crystal  symmetry  system  theory  band gap by r2SCAN with spin-orbit coupling [eV]
Bi2SnTe4  R-3m  -  r²SCAN with spin-orbit coupling  0.00
BiCuO3  R3c  spins: c  r²SCAN with spin-orbit coupling  0.31
LiMnBi  P4/nmm  spins: c  r²SCAN with spin-orbit coupling  0.21
anti-ReO3-type Na3N  -  -  r²SCAN with spin-orbit coupling  0.00